DFT results

According to PBEsol, CaZn2S2Te (P3m1) has a heat of formation of -0.9 eV atom⁻¹.
According to PBEsol, GaNbO4 (gallium niobate) (I-4, tetragonal) (remark: doubtful) has a direction-averaged hole mass mh (harmonic mean) of 3.828 mₑ, an elastic modulus C11 of 73.35 GPa, an elastic modulus C12 of 26.53 GPa, an elastic modulus C13 of 43.08 GPa, an elastic modulus C33 of 67.85 GPa and an isotropic Poisson ratio (VRH) of 0.348.
At the r2SCAN level, ordered Mg0.5Hg0.5O (Pmmn, orthorhombic) (remark: doubtful: two programs disagree under PBEsol) shows an average nearest-neighbor distance of 2.104 Å, a b lattice parameter of 4.173 Å, a unit cell dimension c of 7.410 Å and a ⟨dNN⟩ (Hg site, 6-fold coordination) of 2.566 Å.
At the PBEsol level, Ga5N2PAs2 (Cm, monoclinic) shows an average volume per atom of 17 Å³/atom.
At the PBEsol level, Sr2Bi2O7 (Imma) (-1.6% uniaxial strain along [001]) shows an average volume per atom of 15 Å³/atom.
At the B3LYP level, Ga4AsPSb2 (I-4, tetragonal) (uniaxial strain ∥ [100]: +1%) shows a calculated smallest direct gap of 0.913 eV, an elastic strain energy of 0.629 meV/atom and a longitudinal stress in uniaxial tension (+) or compression (−) of 0.770 GPa.
According to HSE06, Zn2SnGeN4 (Pc, monoclinic) has a mass per unit volume of 6.337 g/cc, an average nearest-neighbor distance of 1.927 Å, a lattice parameter along the a axis of 5.326 Å, a b lattice parameter of 5.654 Å, a unit cell dimension c of 8.461 Å and a conventional unit-cell parameter β of 128.9 °.
Experiment gives MoB2 (hexagonal, P6/mmm) a formation enthalpy of -96.2 kJ/mol (298 K). According to PET-OMAD-S (machine-learned potential), MoB2 (molybdenum diboride) (Pmmn, orthorhombic) has a heat of formation of -0.4 eV atom⁻¹.
At the r2SCAN level, MnIn (Pm-3m, cubic) (remark: not the ground state) shows a mass per unit volume of 7.785 g/cc, an average nearest-neighbor distance of 2.865 Å, a lattice parameter along the a axis of 3.308 Å and a ⟨dNN⟩ (In site, 8-fold coordination) of 2.865 Å.
At the vdW-DF-cx level, InGaSSe (R3m, rhombohedral) shows a calculated VBM–CBM gap of 0.5 eV.
According to r2SCAN, TaPt (P4/nmm) has an average volume per atom of 17 Å³/atom.
According to SevenNet-0 (machine-learned potential), Sr5Te3SSe (Cm) has a S-wave velocity of the polycrystalline material of 2.021 km s⁻¹ and a Debye temperature from elastic constants of 205.4 K.
At the SOGGA level, Na2Hf2O5 (C2/m, monoclinic) shows an average volume per atom of 16 Å³/atom.
At the N12 level, Ag2Al (P21/m, monoclinic) shows an average volume per atom of 17 Å³/atom.
At the PBEsol+DMFT level, TiAs2O6Cl2 (P-3, trigonal) shows a maximum long-time d-shell magnetic moment in the paramagnetic phase of 0.000 Bohr magnetons and a largest equal-time local magnetic moment of any d shell of 1.149 Bohr magnetons.
According to BEEF-vdW, Ge2N2O (Cmc21) (-1% uniaxial strain along [010]) has an elastic strain energy of 0.705 meV/atom and a longitudinal stress in uniaxial tension (+) or compression (−) of -1.351 GPa.
According to r2SCAN-L, ordered TiSi0.5Ge0.5 (Cmmm, orthorhombic) has a DOS near EF (about ±0.2 eV) of 0.570 states/eV per atom and an average Fermi velocity of 3.285 10⁵ m/s.
According to PBEsol, ordered Sn0.5Si0.5Pb (R3m, rhombohedral) has an average volume per atom of 34 Å³/atom.
At the SevenNet-l3i5 (machine-learned potential) level, Lu2ZrN3 (P-3m1, trigonal) shows an average volume per atom of 13 Å³/atom.
According to PET-MAD-S 1.6 (machine-learned potential), TiVW6 (P4/mmm, tetragonal) has a lowest optical-branch frequency at the BZ center (negative for an imaginary mode) of 120.1 cm⁻¹.
According to MACE-MPA-0+D3(BJ) (machine-learned potential), KNaSr2Br6 (R3, rhombohedral) has a lowest optical-branch frequency at the BZ center (negative for an imaginary mode) of 42.66 cm⁻¹.
According to PBEsol, MnBi2O6 (P-31m, trigonal) (remark: not the ground state) has a longitudinal acoustic velocity (polycrystalline average) of 5.284 km s⁻¹, a S-wave velocity of the polycrystalline material of 2.605 km s⁻¹ and a Debye temperature from elastic constants of 376.3 K.
At the HSE06 level, SnGe3O4 (Pm) shows a calculated smallest direct gap of 2.281 eV.
According to LAK, CdPb2SeTe2 (I-4m2, tetragonal) (remark: doubtful: it includes the strain energy of another functional's geometry) has a heat of formation of -0.5 eV atom⁻¹.
According to WC, Rb2Na3LiH6 (C2) (remark: doubtful: it includes the strain energy of another functional's geometry) has a heat of formation of -0.2 eV atom⁻¹.
At the HSE06 level, KMgZnBO3Cl2 (R3, rhombohedral) shows an average volume per atom of 21 Å³/atom.
According to HSE06, Ba2AuAs (R-3m) (remark: doubtful: it includes the strain energy of another functional's geometry) has a heat of formation of -1.0 eV atom⁻¹.
According to PBEsol, K2RbBiF6 (R3, rhombohedral) ((11-20) in-plane biaxial strain of +2%) has an elastic strain energy of 1.647 meV/atom and an average in-plane stress (tensile positive) of 0.623 GPa.
According to HSE06, WRu4Al3 (I4/mmm, tetragonal) (-2.25% strain along [100], no Poisson relaxation) has a DOS near EF (about ±0.2 eV) of 0.199 states/eV per atom and a longitudinal stress in uniaxial tension (+) or compression (−) of -11.20 GPa.
According to r2SCAN, RbK2Cu3As2 (R-3m, rhombohedral) has a lattice parameter along the a axis of 5.790 Å, a unit cell dimension c of 20.70 Å, a mass per unit volume of 4.179 g/cc, an average nearest-neighbor distance of 2.761 Å and an average distance from As to its 3 nearest neighbors of 2.337 Å.
At the PBEsol level, CdSb2 (I4122, tetragonal) (biaxially strained by +1.5% in the (110) plane, cell otherwise fixed) shows a lowest optical-branch frequency at the BZ center (negative for an imaginary mode) of 34.86 cm⁻¹.
According to HSE06, Bi12SnO20 (I23, cubic) has a calculated smallest direct gap of 4.060 eV, a direction-averaged hole mass mh (harmonic mean) of 0.963 mₑ, an isotropic shear modulus μ (Hill approximation) of 31.18 GPa, an isotropic Young's modulus in the Voigt–Reuss–Hill (VRH) scheme of 78.92 GPa, an elastic modulus C11 of 119.7 GPa and an elastic modulus C12 of 24.35 GPa.